How well do first-principles methods describe CuZnAs (F-43m)?

Lattice constant a: calculated: PBEsol 5.814 Å; r2SCAN 5.76 Å | expt.: 5.872 Å (cubic)